DFT results

Crystal  System  Theory  Remark  Bulk energy difference ΔE, parent phase minus monoclinic (P21/c) phase [meV per cation]
a free-standing (011) film of 8 cation layers cut from polar orthorhombic (Pca21) Hf0.5Zr0.5O2  polar axis c, Hf and Zr in alternate planes, with 2 × (OH⁻ added on the positive face and H⁺ added on the negative face) per 37 Å² cell  r2SCAN on r2SCAN+rVV10 geometries  not checked against measurements  54.6
unsupported 6-cation-layer (001) slab cleaved from ferroelectric o-ZrO$_{2}$ (Pca21)  polar axis ∥ c, H$_{2}$O coverage of 1 per 27 Å² cell on each face, face signs from as-cut P  LDA on r2SCAN+rVV10 geometries  not checked against measurements  40.1